Computed values

the aqueous conversion of [Si(C4H4O5)(OH)3]⁻ (trigonal bipyramidal, singlet, ligand bound by 1 alcohol O and 1 carboxyl O, protonated at carboxyl O) to [Si(C4H3O5)(OH)2]⁻ (square pyramidal, singlet, ligand bound by 1 alcohol O and 2 carboxyl O) (balanced by liquid water; ligand, in any protonation state: L-malate) was studied in PBE0-D3(BJ)/SMD//B3LYP-D4 with no outer waters (remark: not checked against measurements), where its change in standard Gibbs free energy at 25 °C equals 18.9 kJ/mol.
Within HSE06 on r2SCAN geometries, an O atom (neighbours In at 2.12 Å (which has 5 O), In at 2.18 Å (6 O), In at 2.22 Å (5 O), In at 2.23 Å (6 O); 2.38 Å from the defect) at an O vacancy (charge +2; the missing O was bonded to 3 In and 1 Zn; nearest metals Zn at 1.9 Å, In at 2.1 Å, In at 2.4 Å, In at 2.9 Å and In at 3.3 Å) in amorphous In-Zn mixed oxide with a molar In-to-Zn ratio of 2:1 (remark: such values missed their lab check; a learned potential made the glass; includes a lasting rearrangement of the glass) is found to have a C_Q(¹⁷O) of -1.83 MHz and a quadrupolar asymmetry of 0.69.
An O atom (bonded to 4 In; 3.42 Å from the defect) at an O vacancy (charge 0; the missing O was bonded to 3 In; nearest metals In at 1.5 Å, In at 1.9 Å, In at 2.9 Å, In at 3.5 Å and In at 3.7 Å) in amorphous In-Ga-Zn-O (In:Ga:Zn = 4:1:1) was studied in HSE06 on r2SCAN geometries (remark: such values missed their lab check; a learned potential made the glass; the structure isn't a minimum in HSE06), where its C_Q(¹⁷O) equals -2.11 MHz.
A defect pair of substitutional Ge on the Al site and H in an interstitial position (Ge$_{\mathrm{Al}}$–H$_{\mathrm{i}}$) in alpha-aluminum(III) oxide (charge -2, atom: Ge with 1 H at 1.54 Å and 6 O at 2.04 to 2.56 Å, part of the defect) was studied in r2SCAN ΔSCF (remark: such values missed their lab check), where its Ge 2p core-level binding energy shift relative to substitutional Ge on the Al site in charge state +1 equals -4.74 eV, its initial-state contribution to the Ge 2p core-level shift relative to substitutional Ge on the Al site in charge state +1 equals -4.41 eV and its core-hole screening contribution to the Ge 2p binding-energy shift with respect to substitutional Ge_Al with charge +1 equals -0.33 eV.
Within r2SCAN+rVV10, the reaction Hf(NMe2)4 → Hf(NMe2)3* + NMe2* (dissociative adsorption) on W(110), with half a layer of O in threefold hollows (2×1) (1.13 nm² cell) (remark: this method missed its lab check on barriers; a higher saddle may lie on the way; a lower path may exist; crowded by its periodic images; the saddle covers only a later part of the step) is found to have an activation energy relative to the initial point of the path of 0.03 eV, an E$_{TS}$ relative to separated reactants of -3.02 eV, an energy barrier of the reverse step of 0.26 eV and an effective energy barrier (largest climb from any state to any later state on the path) of 0.03 eV.
Within r2SCAN+rVV10 on r2SCAN geometries, the recoil ejection of SiF from the surface of F-substituted Cl:Si(100)-(2×1) (3.4 F/nm² replacing Cl, originally one Cl per dimer atom) (T = 0 K, supercell area 1.18 nm², outward normal recoil of the whole SiF species, with its Si atom 1.93 Å deeper than the topmost atom and 3 Si–Si bonds to the surface) (remark: the same calculation in r2SCAN missed its lab check on differences between elements' cohesive energies) is found to have an energy required to fully detach neutral SiF without re-optimisation of either fragment of 6.50 eV.
An O atom (bonded to 1 In and 2 Ga; to 2 In and 1 Ga without the defect; 2.08 Å from the defect) at an O vacancy holding one H (charge +1; as H on metal; the missing O was bonded to 2 In and 2 Ga; nearest metals Ga at 1.8 Å, Ga at 2.2 Å, In at 2.3 Å, In at 2.7 Å and Ga at 3.5 Å) in amorphous In-Ga mixed oxide with a molar In-to-Ga ratio of 1:2 was studied in r2SCAN (remark: not checked against measurements; a learned potential made the glass; includes a lasting rearrangement of the glass; without the cell's charged background, about 0.2 eV higher per unit of positive charge; with the core hole its sign may differ), where its initial-state O 1s core-level shift (CLS) from the mean O binding energy in the defect-free film equals 0.03 eV and its ΔE$_{B}$(O 1s, initial state) with respect to the same site in the defect-free cell equals 0.37 eV.
Within LDA on r2SCAN+rVV10 geometries, Sc in place of Ga paired with O in place of N at the 180° domain wall on (21-30) in wurtzite GaN (an IDB* with a kink every 2½ cells, whose step moves those kinks, charge +1, defect at (0.333, 0.667, 0) and (-0.333, 0.333, 0) of the non-polar parent's cell, one defect per 87 Å² of wall) (remark: not checked against measurements; uncorrected for its images' field, which can attract the wall) is found to have an overall DW propagation barrier across the defect site (easier direction) of 1.456 eV and an overall activation energy for the domain wall to cross the defect, harder direction of 1.482 eV.
initially bare TiN(100) after substitution of 1.4 N/nm² by O (0.71 nm^2 surface supercell) was studied in RPBE//r2SCAN+rVV10, where its work function equals 2.54 eV and its work function change upon surface modification equals -0.09 eV.
Within r2SCAN, Si on W's site in amorphous W2N (mean over sites) (remark: a learned potential made the glass) is found to have a Bader charge on the Si atom of -0.26 e, a V$_{B}$(Si) of 14.1 Å^3, a local moment on the Si atom of 0.0 μ_B and a d$_{min}$(Si–X), X = any neighbouring atom of 2.35 angstrom.
A defect pair of substitutional F on the O site and F in an interstitial position (F$_{\mathrm{O}}$–F$_{\mathrm{i}}$) in indium gallium zinc oxide (space group P2/m, monoclinic) (Ga and Zn ordered in rows, charge +1, spin 1/2, on the O site with 2 Ga and 2 Zn at a mean 1.99 Å, about C1 symmetry, nucleus: Ga with 4 O at 1.81 to 1.86 Å, 1.81 Å from the atom with the most spin) was studied in HSE06 (remark: the isotropic part lacks core polarization), where its smallest-magnitude principal value of the ⁶⁹Ga hyperfine tensor equals -62.4 MHz, its intermediate-magnitude principal value of the ⁶⁹Ga hyperfine tensor equals -62.7 MHz and its ⁶⁹Ga A-tensor eigenvalue of largest magnitude equals -65.4 MHz.
Within BEEF-vdW on rescaled rev-vdW-DF2 geometries, subsurface interstitial H under the Co/Si-terminated CoSi(100) surface (1.3 H atoms/nm², most stable site 2.15 to 4.3 Å deep) (remark: the same calculation in rev-vdW-DF2 missed its lab check on pure metals) is found to have an E − E(H on surface) of 1.06 eV.
Pca2₁ Hf$_{0.5}$Zr$_{0.5}$O$_{2}$ with 12.5% Cr on cation sites, compensated by vacancies on 3.12% of O sites (cell and ions relaxed to zero stress, single Hf$_{14}$Zr$_{14}$Cr$_{4}$O$_{62}$ SQS cell) was studied in LDA (remark: not checked against measurements), where its ⟨ε$_{∞}$⟩ equals 5.64.
Within HSE06 on r2SCAN geometries (VASP), Pb substituting for Ge at an intrinsic stacking fault (ISF) on (111) in germanium (space group Fd-3m, cubic) (charge state 0) (remark: not checked against measurements) is found to have a ΔE$_{seg}$ (site adjacent to the fault plane, nearest position, negative = segregation favored) of -0.050 eV.
A Ga atom (neighbours O at 1.80, 1.83, 1.87 and 1.96 Å; nearest metal Ga at 2.96 Å; 2.59 Å from the defect) at interstitial H (charge 0; as H on metal; nearest metals Zn at 1.6 Å, Ga at 2.6 Å, Zn at 3.2 Å, Ga at 3.4 Å and In at 3.4 Å) in amorphous In-Ga-Zn oxide (In:Ga:Zn = 1:2:1) was studied in LAK on r2SCAN geometries (remark: a learned potential made the glass; the structure isn't a minimum in HSE06; this form is never the stable one in HSE06), where its spin-up minus spin-down s-electron count in the atomic PAW sphere equals -0.001 electrons, its l = 1 projected spin population in the atom's PAW augmentation sphere equals -0.002 electrons and its local d spin magnetization in the PAW sphere equals 0.000 electrons.
Bi_2 cluster on the clean Ta-terminated θ-TaN(0001) surface (most stable cluster geometry obtained, surface reaction not included) was studied in RPBE (remark: the same calculation in r2SCAN+rVV10 missed its lab check), where its energy released per atom when isolated adatoms aggregate into the cluster (positive if exothermic) equals -0.19 eV, its single-atom removal energy, referenced to an isolated adatom on the surface equals -0.39 eV and its E$_{bind}$ per atom, free-atom reference (positive = stable) equals 3.86 eV.
Pca2₁ Hf$_{0.5}$Zr$_{0.5}$O$_{2}$ with 6.25% Y on cation sites, compensated by vacancies on 1.56% of O sites ((001) growth plane, -2% biaxial strain, disorder represented by a single quasi-random Hf$_{15}$Zr$_{15}$Y$_{2}$O$_{63}$ supercell) was studied in r2SCAN+rVV10 (remark: not checked against measurements), where its cell parameter a equals 5.157 angstrom, its lattice parameter b equals 4.954 angstrom and its lattice constant c equals 5.161 angstrom.
Al(Me-amd)Cl2 adsorbed on Al/Ni-terminated NiAl(110) (Me-amd: N,N'-dimethylacetamidinate) was studied in rev-vdW-DF2, where its nearest surface Ni distance from adsorbate Al equals 2.32 angstrom, its shortest adsorbate-surface Al-Al bond length equals 3.06 angstrom, its nearest surface Al distance from adsorbate N equals 1.99 angstrom, its nearest surface Al distance from adsorbate Cl equals 2.74 angstrom, its maximum C-N bond length within the adsorbate equals 1.47 angstrom and its C–C bond distance in the adsorbate equals 1.50 angstrom.
the gas-phase ion-pair formation e⁻ + iPrCpH → C7H9⁺ (SMILES C[CH]C1=CC=CC1) + CH3⁻ + e⁻ (parent molecule: 1-isopropylcyclopentadiene) was studied in PBE0-D3(BJ)//ωB97X-D3(BJ) (remark: not checked against measurements), where its thermochemical reaction threshold ΔE(0 K) equals 9.35 eV.
Within ωB97M-V//r2SCAN+rVV10, the reaction C4H10O3P* + H2O → BuPO3H2 + OH* at a full inhibitor layer of butylphosphonic acid (bound by BuPO3H2 + OH* → PC4H10O3* + H2O; 3.4 per nm²) on amorphous SiO$_{2}$ with 4.1 OH per 100 Å² of surface (simulation cell cross-section 1.45 nm²) (remark: r2SCAN+rVV10 missed its lab check on layers' densities and losses; one patch of a glass that a learned potential made; the saddle covers only part of the step; the slab has a lower form; the top comes before the co-reactant splits) is found to have an energy barrier with respect to the adsorbed state of 1.29 eV and an E$_{TS}$ relative to the separated reactants of 0.48 eV.
the gas-phase reaction Mo(NtBu)2(NMe2)2 + H2 → Mo(NtBu)2H(NMe2) + HNMe2 was studied in PBE0-D3(BJ) (remark: not checked against measurements), where its enthalpy change of the reaction at 298 K equals 46.8 kJ/mol and its ΔS(298 K, 1 bar) for the reaction equals 55 J/(mol K).
A surface F atom (bonded to Hf, and to Mo of the adsorbate; 0.6 Å below the adsorbate-free surface's top heavy atom) beside intact adsorbed MoO2Cl2 on HfO$_{2}$(-111) (monoclinic, fluorinated, F coverage 18.3 nm⁻²) (0.76 nm⁻² coverage) was studied in HSE06 ΔSCF on r2SCAN+rVV10 geometries (remark: its lab check passed, but had no case like this; the surface is metastable, as it has a lower form; a bond of the surface opens), where its F 1s XPS binding energy referred to the vacuum level of the surface before adsorption and calibrated to a single measured peak equals 691.82 eV.
Ag in place of one Pt atom 4.6 Å below the Pt(111) surface was studied in r2SCAN+rVV10 on rescaled rev-vdW-DF2 geometries (remark: the same calculation in rev-vdW-DF2 missed its lab check on pure metals), where its Ag_Pt defect formation energy with chemical potentials from solid Ag and solid Pt equals 0.04 eV.
dissociative electron capture by CHF$_{2}$CF$_{2}$ in the gas phase giving CHF$_{2}$ + CF$_{2}$⁻ (parent molecule: 1,1,2,2-tetrafluoroethyl radical) was studied in ωB97M-V//ωB97X-D3(BJ) (remark: not checked against measurements), where its thermochemical reaction threshold ΔE(0 K) equals 2.11 eV.
gaseous Se(OEt)⁻ (singlet, anion of: ethoxoselenium) was studied in ωB97X-D3(BJ), where its charge on the Se atom from Hirshfeld population analysis (HPA) equals -0.61 e and its Hirshfeld charge on the ethoxy ligand equals -0.39 e.
Within rev-vdW-DF2, adsorbed atomic H on Ni/Si-terminated, (111)-oriented NiSi predosed with Si to a coverage of 7.8 × 10¹⁴ adatoms/cm² (cell cross-section 1.16 nm^2) (remark: the surface itself rearranges) is found to have a net QTAIM charge on the adsorbate of -0.62 e, a work function shift upon adsorption of -0.11 eV and a highest harmonic wavenumber of the adsorbate of 2028 cm^-1.
Within r2SCAN, amorphous InScO_x with In/Sc = 5/1 (atomic ratio) (remark: a learned potential made the glass; not checked against measurements) is found to have an average electron effective mass of 0.254 m0, a high-frequency relative permittivity (ε$_{∞}$) of 4.48 and a density of 6.45 g/cm³.
polar orthorhombic (Pca21) ZrO$_{2}$ with Ti on 6.25% of the cation sites ((001) growth plane, 0% biaxial strain, disorder represented by a single quasi-random Zr$_{30}$Ti$_{2}$O$_{64}$ supercell) was studied in r2SCAN+rVV10, where its volume per cation site equals 33.62 Å^3, its mean polar displacement of the anions from their fluorite sites equals 0.279 angstrom and its in-plane film stress, averaged over the two in-plane directions (tensile > 0) equals -0.1 GPa.
Within PBEsol, polar orthorhombic (Pca21) ZrO2 with La on 6.25% of the cation sites and compensating vacancies on 1.56% of the O sites ((001) film at +1% biaxial strain, one quasi-random Zr30La2O63 cell, single domain, axis 1 the long one and 3 along the polarization as counted from fluorite) (remark: not checked against measurements) is found to have an elastic tensor component C$_{44}$ of 75 GPa, an elastic tensor component C$_{55}$ of 64 GPa and an elastic tensor component C$_{66}$ of 92 GPa.
Within transition-state theory on rev-vdW-DF2 on r2SCAN+rVV10 geometries, one H2 molecule on free-standing monolayer h-BN with a ten-atom hole (two fused rings) whose 8 rim atoms each carry one H (the relaxed defect's two sides differ, and one is called the upper) (remark: not checked against measurements; rough, by a factor of ten or more; no tunnelling) is found to have a log10 of the crossing frequency in s⁻¹ through a single pore from the gas at 1 bar, 25 °C of 6.4 and a log10 of the crossing frequency in s⁻¹ through a single pore from the gas at 1 bar, 400 °C of 7.3.
Within HSE06 on r2SCAN geometries, an O atom (bonded to 1 In, 1 Ga and 1 Zn at 1.81 to 2.15 Å) in amorphous In-Ga-Zn-O (In:Ga:Zn = 1:1:4) (quenched sample no. 3, free of defects) (remark: such values missed their lab check; a learned potential made the glass) is found to have a C_Q(¹⁷O) of 5.02 MHz.
Within r2SCAN, an O atom (bonded to 2 In and 1 Ga; 2.79 Å from the defect) at interstitial H (charge -1; as H on metal; nearest metals Ga at 1.6 Å, Ga at 2.4 Å, In at 2.4 Å, Zn at 2.5 Å and Zn at 3.2 Å) in amorphous In-Ga-Zn-O (In:Ga:Zn = 1:1:2) (remark: such values missed their lab check; a learned potential made the glass; usually not the lowest form at this charge) is found to have a C_Q(¹⁷O) of 5.16 MHz and a quadrupolar asymmetry of 0.84.